Ti8Ga4N (space group Pmmm) | DFT (r2SCAN) | bulk modulus: 129 GPa
Sc6Ni3Bi4 (space group P-4m2) | r²SCAN+rVV10 | bulk modulus: 88 GPa
scandium zinc nitride Sc6Zn2N (space group Fm-3m, No. 225) | DFT (r2SCAN) | bulk modulus: 81 GPa
V2ReCo (space group P4/mmm) | DFT (r2SCAN) | bulk modulus: 249 GPa
dysprosium nickel silicide DyNi2Si (space group Pnma, No. 62) | DFT (r2SCAN) | bulk modulus: 141 GPa
GeSi7N16 (space group R-3, No. 148) | DFT (r2SCAN) | bulk modulus: 342 GPa
Ti2Hf2C3N (space group R3m, No. 160) | DFT (r2SCAN) | bulk modulus: 256 GPa
zirconium cobalt silicide ZrCo2Si2 (space group I4/mmm, No. 139) | DFT (r2SCAN) | bulk modulus: 200 GPa
zirconium tantalum boride ZrTa2B6 (space group P6/mmm, No. 191) | DFT (r2SCAN) | bulk modulus: 289 GPa
Hf6BSb2 (space group P-62m) | DFT (r2SCAN) | bulk modulus: 138 GPa
KZr2N3 (space group P-3m1) | DFT (r2SCAN) | bulk modulus: 138 GPa
Ta2Nb10SnC4P7 (space group P-6m2) | DFT (r2SCAN) | bulk modulus: 206 GPa
strontium silver fluoride SrAg2F8 (space group I422, No. 97) | DFT (r2SCAN) | bulk modulus: 32 GPa
zirconium silicide Zr2Si (space group I4/mcm, No. 140) | DFT (r2SCAN) | bulk modulus: 132 GPa
Os2Re4Ti13Sc2B18 (space group Cmmm, No. 65) | DFT-PBEsol | bulk modulus: 257 GPa
Tc2LuSiC (space group Cmcm, No. 63) | DFT (r2SCAN) | bulk modulus: 192 GPa